ZrNb2TiSi4 (space group Pmm2) by MS2 (remark: doubtful) -> calculated E_g 0.00 eV
double perovskite TiGd2MgO6 by PBE+U -> largest local magnetic moment (spin contribution) 6.840 Bohr magnetons
Ti4Ru5Ni (space group P4/mmm), -1% biaxial strain in the (110) plane by DFT (PBEsol) -> density of states within about 0.2 eV of the Fermi energy 0.784 states/eV per atom, spin polarization around the Fermi energy -11.03 %, largest local magnetic moment (spin contribution) 0.563 Bohr magnetons, E_strained − E_unstrained 3.766 meV per atom, half-trace of the in-plane stress tensor (compression negative) -4.449 GPa
TiCaO3 (space group Pm-3m, #221), using the SrTiO3 cell parameters by DFT (PBE) -> bulk modulus B_0 147 GPa [experiment: unstrained TiCaO3 (perovskite, Pnma): bulk modulus = 177 GPa (adiabatic)]
AlNaSi (space group P4/nmm, #129), +0.75% equibiaxial strain in (001) by PET-OMat-S (machine-learned potential) -> lowest optical-branch frequency at the BZ center (negative for an imaginary mode) 108.4 cm^-1
K2BiSbO6 (space group R3), -4.5% biaxial strain in the (10-10) plane by DFT (PBE) -> average volume per atom 16.0 Å³ per atom
SnMgAg2Y2 (space group P3m1, #156) by revPBE -> formation energy -0.37 eV atom⁻¹
Ge3Si3N8 (space group R3, #146) by vdW-DF2 (remark: doubtful: it includes the strain energy of another functional's geometry) -> formation energy -0.44 eV atom⁻¹